Calculated properties

TASK on r²SCAN geometries run on crystalline InAs (F-43m) containing 6.25 B_In impurities per hundred In sites (1.1×10²¹ cm⁻³), neutral dopants in a periodic supercell, lattice constants fixed at the undoped r2SCAN+rVV10 values, without SOC (remark: not checked against measurements) finished: dopant-induced VB edge shift (host-core reference) = -0.002 eV, remaining spectral weight at the top of the valence band = 92 %, projection of the VBM state onto B = 0.6 %, CBM shift upon doping, with host-core alignment = -0.253 eV, spectral weight P_Km(k) of the conduction band edge state = 93 %, B-projected weight of the conduction-band edge = 4.5 %
DFT-r2SCAN run on 3C polytype of SiC (F-43m) with arsenic substituting for 3.7% of the carbon at a dopant density of 1.8×10²¹ cm⁻³, without spin-orbit coupling, periodic arrangement of neutral dopant atoms, undoped bulk r2SCAN cell dimensions (remark: not checked against measurements) finished: dopant-induced VB edge shift (host-core reference) = 0.119 eV, remaining spectral weight at the top of the valence band = 82 %, projection of the VBM state onto As = 13 %, CBM shift upon doping, with host-core alignment = -0.142 eV, spectral weight P_Km(k) of the conduction band edge state = 97 %, As-projected weight of the conduction-band edge = 3.0 %
LAK on r²SCAN geometries run on 3C-SiC (space group F-43m) with 0.926% of the C atoms replaced by As (4.5×10²⁰ cm⁻³), without spin-orbit coupling, periodic arrangement of neutral dopant atoms, undoped bulk r2SCAN cell dimensions (remark: not checked against measurements) finished: dopant-induced VB edge shift (host-core reference) = 0.009 eV, remaining spectral weight at the top of the valence band = 97 %, projection of the VBM state onto As = 1.9 %, CBM shift upon doping, with host-core alignment = -0.058 eV, spectral weight P_Km(k) of the conduction band edge state = 99 %, As-projected weight of the conduction-band edge = 0.9 %
LAK on r²SCAN geometries run on SiGe (F-43m) with In on 6.25% of the Ge sites (1.5×10²¹ cm⁻³), ordered alloy, periodic array of neutral dopants, at the undoped r2SCAN lattice, no spin-orbit coupling (remark: not checked against measurements) finished: dopant-induced VB edge shift (host-core reference) = 0.274 eV, remaining spectral weight at the top of the valence band = 87 %, projection of the VBM state onto In = 8.8 %, CBM shift upon doping, with host-core alignment = 0.113 eV, spectral weight P_Km(k) of the conduction band edge state = 97 %, In-projected weight of the conduction-band edge = 2.8 %
TASK on r²SCAN geometries run on Si3Ge:P (host space group P-4m2, [P] = 3.8×10²⁰ cm⁻³, 3.12% of Ge sites), ordered alloy, periodically repeated neutral dopants, lattice constants fixed at the undoped r2SCAN values, no SOC (remark: not checked against measurements) finished: dopant-induced VB edge shift (host-core reference) = -0.030 eV, remaining spectral weight at the top of the valence band = 99 %, projection of the VBM state onto P = 0.5 %, CBM shift upon doping, with host-core alignment = -0.077 eV, spectral weight P_Km(k) of the conduction band edge state = 96 %, P-projected weight of the conduction-band edge = 3.8 %
LAK on r²SCAN geometries run on Se-doped InP (F-43m, 7.3×10²⁰ cm⁻³, 3.7% of P sites substituted), neutral dopants in a periodic supercell, lattice constants fixed at the undoped r2SCAN+rVV10 values, without SOC (remark: not checked against measurements) finished: dopant-induced VB edge shift (host-core reference) = -0.062 eV, remaining spectral weight at the top of the valence band = 98 %, projection of the VBM state onto Se = 1.5 %, CBM shift upon doping, with host-core alignment = -0.106 eV, spectral weight P_Km(k) of the conduction band edge state = 96 %, Se-projected weight of the conduction-band edge = 2.6 %
TASK on r²SCAN geometries run on Si3Ge (P-4m2) with Sb on 0.694% of the Si sites (2.5×10²⁰ cm⁻³), ordered alloy, periodic array of neutral dopants, site beside 2 Si and 2 Ge, at the undoped r2SCAN lattice, site symmetry mm2, no spin-orbit coupling (remark: not checked against measurements; another form is close in energy, and other methods may prefer it) finished: dopant-induced VB edge shift (host-core reference) = -0.014 eV, remaining spectral weight at the top of the valence band = 99 %, projection of the VBM state onto Sb = 0.7 %, CBM shift upon doping, with host-core alignment = -0.038 eV, spectral weight P_Km(k) of the conduction band edge state = 100 %, Sb-projected weight of the conduction-band edge = 1.3 %
LAK on r²SCAN geometries run on boron-doped diamond (Fd-3m, 1.56% of C sites substituted, 2.8×10²¹ cm⁻³), without spin-orbit coupling, periodic arrangement of neutral dopant atoms, undoped bulk r2SCAN cell dimensions (remark: not checked against measurements) finished: dopant-induced VB edge shift (host-core reference) = 0.259 eV, remaining spectral weight at the top of the valence band = 95 %, projection of the VBM state onto B = 4.2 %, CBM shift upon doping, with host-core alignment = 0.127 eV, spectral weight P_Km(k) of the conduction band edge state = 98 %, B-projected weight of the conduction-band edge = 0.8 %
HSE06 on r²SCAN geometries run on Te-doped Si3Ge (P-4m2, 1.5×10²¹ cm⁻³, 4.17% of Si sites substituted), ordered alloy, periodic array of neutral dopants, site beside 2 Si and 2 Ge, at the undoped r2SCAN lattice, site symmetry mm2, no spin-orbit coupling (remark: not checked against measurements; another form is close in energy, and other methods may prefer it) finished: dopant-induced VB edge shift (host-core reference) = -0.179 eV, remaining spectral weight at the top of the valence band = 94 %, projection of the VBM state onto Te = 5.5 %, CBM shift upon doping, with host-core alignment = -0.189 eV, spectral weight P_Km(k) of the conduction band edge state = 93 %, Te-projected weight of the conduction-band edge = 4.4 %
LAK on r²SCAN geometries run on hexagonal ZnO (P63mc) with S substituting for 2.78% of the O atoms (1.2×10²¹ cm⁻³), without spin-orbit coupling, periodic arrangement of neutral dopant atoms, undoped bulk r2SCAN cell dimensions (remark: not checked against measurements) finished: dopant-induced VB edge shift (host-core reference) = 0.087 eV, remaining spectral weight at the top of the valence band = 83 %, projection of the VBM state onto S = 7.1 %, CBM shift upon doping, with host-core alignment = 0.103 eV, spectral weight P_Km(k) of the conduction band edge state = 97 %, S-projected weight of the conduction-band edge = 1.3 %
TASK on r²SCAN geometries run on 4H-SiC:Sn (P63mc, 0.781% of Si sites, [Sn] = 3.8×10²⁰ cm⁻³), periodically repeated neutral dopants, h site coordinated by 4 C, r2SCAN lattice constants of the pristine host, site symmetry 3m, no SOC (remark: not checked against measurements; another form is close in energy, and other methods may prefer it) finished: dopant-induced VB edge shift (host-core reference) = 0.004 eV, remaining spectral weight at the top of the valence band = 99 %, projection of the VBM state onto Sn = 0.9 %, CBM shift upon doping, with host-core alignment = 0.004 eV, spectral weight P_Km(k) of the conduction band edge state = 99 %, Sn-projected weight of the conduction-band edge = 0.8 %
TASK on r²SCAN geometries run on ZnO (P63mc) with Br on 6.25% of the O sites (2.6×10²¹ cm⁻³), periodic array of neutral dopants, at the undoped r2SCAN lattice, no spin-orbit coupling (remark: not checked against measurements) finished: dopant-induced VB edge shift (host-core reference) = 0.012 eV, remaining spectral weight at the top of the valence band = 82 %, projection of the VBM state onto Br = 0.7 %, CBM shift upon doping, with host-core alignment = -0.146 eV, spectral weight P_Km(k) of the conduction band edge state = 90 %, Br-projected weight of the conduction-band edge = 1.5 %